Calculated properties

Na₂Hg₂S₃ in I2₁3 by HSE06 => calculated E_g 2.28 eV